Simulation summary

- alpha-quartz SiO2, Be-for-Si substitution, net magnetization 1 μB (q = +1), 0 μB (q = 0): HISS (remark: the same atoms are lower as another defect; the spin is unsure; such values missed their lab check) Franck–Condon relaxation energy in charge state +1 after a vertical transition from charge state 0 1.36 eV, HR factor, q = +1, starting at the q = 0 geometry 29, 1D effective phonon energy ħΩ, charge +1, +1/0 CCD 39 meV, Franck–Condon relaxation energy in charge state 0 after a vertical transition from charge state +1 1.72 eV, HR factor, q = 0, starting at the q = +1 geometry 33, 1D effective phonon energy ħΩ, charge 0, +1/0 CCD 45 meV
- gas-phase ion-pair formation e⁻ + MoCl(NMe2) → Mo(NMe2)⁺ + Cl⁻ + e⁻: B2GP-PLYP-D3(BJ)//ωB97X-D3(BJ) (remark: not checked against measurements) thermochemical threshold at 0 K 7.29 eV
- bare (110) face of tungsten, reaction [S]* + Hf(NMe2)4 → NMe2* + [S]Hf(NMe2)3* (Hf(NMe2)4 = tetrakis(dimethylamido)hafnium) at a full inhibitor layer of benzenethiol (bound by PhSH → C6H5* + S* + ½ H2; 2.0 per nm²), lateral cell area: 1.48 nm²: r2SCAN+rVV10 (remark: an unconfirmed saddle) TS bond length of the reacting Hf–S pair 2.83 Å, TS bond length of the reacting Hf–N pair 2.46 Å, TS bond length of the reacting N–W pair 2.77 Å
- polar orthorhombic (Pca21) Hf0.5Zr0.5O2 with Ga on 6.25% of the cation sites and compensating vacancies on 1.56% of the O sites, (001) film at -1% biaxial strain, one quasi-random Hf15Zr15Ga2O63 cell, uniform polarization reversal with oxygen crossing the cation planes, through Pbcm: HSE06 on r2SCAN+rVV10 geometries computed VBM–CBM gap (at the transition state) 4.94 eV